Mn2Cu3Ga (R-3m) was studied in r2SCAN, where its density equals 7.72 g/cm^3, its energy relative to the most stable decomposition products equals -46 meV atom⁻¹, its cohesive energy per atom equals 3.67 eV atom⁻¹ and its N(EF) equals 0.10 per eV per atom.